Within PBEsol with a finer k-mesh on r2SCAN+rVV10 geometries, a shorted capacitor of polar (Pca21) Hf0.5Zr0.5O2 (001) between Ti-ended TiN(111) electrodes (8 cation planes thick, ordered alloy, rock-salt TiN strained to fit the film, abrupt single-domain model, polarization counted from cubic fluorite, with 1/2 O removed and 1/2 F added for each outermost cation at its top interface, polarized toward the top interface) (remark: not checked against measurements; the reference film became distorted at an interface; includes any change in the interface's reconstruction) is found to have an energy change from the stoichiometric interface (relative to O2 and F2 at 0 K, uncorrected) of 0.76 eV per O replaced.